crystal	system	theory	remark	change in adsorption energy from the clean surface (positive if weaker) [eV]
Ni(iPr-dad)2 adsorbed on Ni/Si-terminated NiSi(111) precovered with 13.0 Si per nm²	1.54 nm² cell, iPr-dad: 1,4-diisopropyl-1,4-diazabutadiene	rev-vdW-DF2	this method missed its lab check on clean surfaces; the search may have missed a lower arrangement of the layer; it binds differently on the clean surface	0.65
Ru(cymene)(chd) adsorbed on Ru(0001) precovered with 3.8 NH per nm²	1.59 nm² cell, chd: 1,3-cyclohexadiene, cymene: p-cymene	optB88-vdW//rev-vdW-DF2	the same calculation in rev-vdW-DF2 missed its lab check on clean surfaces; it binds differently on the clean surface	0.42
Ni(CO)4* on Al/Ni-terminated NiAl(110) precovered with 4.3 C2H5/nm²	lateral cell area: 0.94 nm²	r²SCAN+rVV10//rev-vdW-DF2	the same calculation in rev-vdW-DF2 missed its lab check on clean surfaces; it binds differently on the clean surface	0.21
N2H4 on acac-precovered Rh(111) (1.3 acac/nm²)	1.57 nm² cell, acac: acetylacetonate	rev-vdW-DF2	this method missed its lab check on clean surfaces; the clean surface's cell may differ in width	-0.23
Mo(N(CH3)2)4 adsorbed on Mo(110) precovered with 4.6 H per nm²	1.75 nm² cell	optB88-vdW//rev-vdW-DF2	the same calculation in rev-vdW-DF2 missed its lab check on clean surfaces; an adsorbed state may be short-lived	0.18
Co(CH2CHCH2)(CO)3 adsorbed on Co/Si-terminated CoSi(100) precovered with 14.1 Si per nm²	1.56 nm² cell	r²SCAN+rVV10//rev-vdW-DF2	the same calculation in rev-vdW-DF2 missed its lab check on clean surfaces; the energy of spin polarization is rev-vdW-DF2's; an adsorbed state may be short-lived; the slab's lower magnetic state isn't used; it binds differently on the clean surface	1.72
Co(cyclo[CCHCHCHCH]) adsorbed on Si-terminated CoSi2(111) precovered with 2.0 Co(Cp) per nm²	lateral cell area: 1.49 nm²	r²SCAN+rVV10//rev-vdW-DF2	the same calculation in rev-vdW-DF2 missed its lab check on clean surfaces; the clean surface's cell may differ in width	0.40
CO2 on F-precovered Ir(111) (13.6 F/nm²)	lateral cell area: 1.03 nm²	r²SCAN+rVV10//rev-vdW-DF2	the same calculation in rev-vdW-DF2 missed its lab check on clean surfaces; it binds differently on the clean surface	-0.82
RuF3 adsorbed on F-precovered (11.2 nm⁻²) Al-terminated RuAl(100)	lateral cell area: 1.07 nm²	optB88-vdW//rev-vdW-DF2	the same calculation in rev-vdW-DF2 missed its lab check on clean surfaces; the surface itself rearranges; the layer rearranges into a higher form than its reference, and a lower one may exist; an adsorbed state may be short-lived	2.75
MoO2Br2 adsorbed on the O-precovered (12.1 nm⁻²), Si-terminated (112) surface of tetragonal MoSi2	lateral cell area: 1.24 nm²	rev-vdW-DF2	this method missed its lab check on clean surfaces; the surface itself rearranges; the layer rearranges into a higher form than its reference, and a lower one may exist; it may split as it lands; an adsorbed state may be short-lived; the layer has a lower arrangement that the search missed; may include a further rebuilding of the surface; it binds differently on the clean surface	1.48
Ti(CH3CH(CH3)O)4 adsorbed on Si-terminated C54-TiSi2(111) precovered with 8.8 Si per nm²	lateral cell area: 1.82 nm²	optB88-vdW//rev-vdW-DF2	the same calculation in rev-vdW-DF2 missed its lab check on clean surfaces; the search may have missed a lower arrangement of the layer; it binds differently on the clean surface	0.11
H2 adsorbed on Al-terminated θ-CuAl2(001) precovered with 2.7 (Cp) per nm²	lateral cell area: 1.83 nm²	optB88-vdW//rev-vdW-DF2	the same calculation in rev-vdW-DF2 missed its lab check on clean surfaces; the clean surface's cell may differ in width	-0.05